Calculated properties

We ran HSE06 on the La_Zr–Sc_Zr pair in baddeleyite (ZrO2) (charge -1, spin 1/2, about C1 symmetry, nucleus: Zr with 7 O at 2.02 to 2.37 Å, 2.09 Å from the atom with the most spin) (remark: this charge is never the stable one; the isotropic part is numerically unsure by about 3 MHz; the isotropic part lacks core polarization) and found that its isotropic ⁹¹Zr HFCC is 14.7 MHz.

When the Al_Hf–Si_Hf pair in ordered Hf0.5Zr0.5O2 (space group Pc) (polar orthorhombic phase, Hf and Zr in alternate (001) planes, charge 0, spin 1/2, about C1 symmetry, nucleus: Zr with 7 O at 2.02 to 2.37 Å, 2.15 Å from the atom with the most spin) is calculated with r2SCAN on HSE06 geometries (remark: a lower, rearranged state exists; the isotropic part is numerically unsure by about 3 MHz; the isotropic part lacks core polarization; in a test radical the isotropic part was over 25% off the all-electron value), the isotropic ⁹¹Zr HFCC is 6.42 MHz.